First-principles data

- a free-standing (101) film of 4 cation layers cut from anatase (I41/amd) TiO2, 2×1 cell, with 1 × (O replaced by 2 Cl) on each face per 39 Å² cell: LDA on r2SCAN+rVV10 geometries (remark: not checked against measurements; these methods wrongly put other TiO2 phases below rutile) energy referenced to the bulk rutile-type (P42/mnm) phase and free HCl and H2O molecules at 0 K 74.9 meV per cation, energy of the bulk counterpart above bulk rutile (P42/mnm) -35.8 meV per cation